Task: estimate the PBEsol result for Sc$_{3}$SeS$_{2}$ (P6$_{3}$/mmc).
Answer: net magnetic moment μ 0.00 Bohr magnetons per atom

Q: What does HSE06+D3 give for Na$_{3}$Sb (P6$_{3}$/mmc)?
A: The net magnetic moment μ is 0.00 Bohr magnetons per atom.

Q: What does r2SCAN give for AcSiSe$_{3}$ (P2$_{1}$/c)?
A: The net magnetic moment μ is 0.00 Bohr magnetons per atom.

Task: estimate the r2SCAN result for Ag$_{3}$ZnIn (P2$_{1}$/m).
Answer: net magnetic moment μ 0.00 Bohr magnetons per atom

Task: estimate the r2SCAN result for Ca2GaPN4 (Pmn21).
Answer: net magnetic moment μ 0.00 Bohr magnetons per atom

Q: What does vdW-DF-cx give for tetradymite Bi$_{2}$Te$_{2}$S?
A: The net magnetic moment μ is 0.00 Bohr magnetons per atom.

Task: estimate the r2SCAN result for AgCd$_{3}$InS$_{5}$ (P1).
Answer: net magnetic moment μ 0.00 Bohr magnetons per atom

Q: What does r²SCAN+rVV10 give for MgGa2S4 (R-3m)?
A: The net magnetic moment μ is 0.00 Bohr magnetons per atom.

Task: estimate the HSE06 result for NaAlSnS$_{4}$ (I-4).
Answer: net magnetic moment μ 0.00 Bohr magnetons per atom

Task: estimate the r2SCAN result for PrPd2Ga (Pnma) (remark: 4f moments left out).
Answer: net magnetic moment μ 0.00 Bohr magnetons per atom

Task: estimate the r2SCAN result for Zn$_{4}$Al (R-3m).
Answer: net magnetic moment μ 0.00 Bohr magnetons per atom

Task: estimate the r2SCAN result for InAsTe$_{3}$ (P2$_{1}$/c).
Answer: net magnetic moment μ 0.00 Bohr magnetons per atom

Task: estimate the r²SCAN+rVV10 result for ilmenite-type ZnTiO$_{3}$ (R-3).
Answer: net magnetic moment μ 0.00 Bohr magnetons per atom

Task: estimate the r2SCAN result for Al$_{3}$Ge (Pm-3m).
Answer: net magnetic moment μ 0.00 Bohr magnetons per atom

Q: What does HSE06+D3 give for HfSe2 (P-3m1)?
A: The net magnetic moment μ is 0.00 Bohr magnetons per atom.

Task: estimate the r2SCAN result for Hg$_{2}$Tl$_{7}$ (C2/m).
Answer: net magnetic moment μ 0.00 Bohr magnetons per atom